We ran DFT (r2SCAN) on tetragonal CuBO2 (I-42d) and found that its calculated widest gap in the density of states around E_F is 1.134 eV and its calculated ε(lowest unoccupied) − ε(highest occupied) is 1.134 eV. We ran DFT (r2SCAN) on a (100)-oriented surface of tetragonal intermetallic ScRhAu2 (I4/mmm) (5.8 Å thick film) (remark: doubtful) and found that its density of states within about 0.2 eV of the Fermi energy is 0.732 states/eV per atom. When a (110)-oriented surface of tetragonal intermetallic RhCo2Ni (P4mm) (3.6 Å thick film) is calculated with SevenNet-l3i5 (machine-learned potential), the surface energy per unit area is 1.74 J/m^2. We ran DFT (PBEsol) on a (100)-oriented surface of tetragonal Ga2BAs3 (I-4m2) (3.8 Å thick film) and found that its ionization energy is 4.80 eV.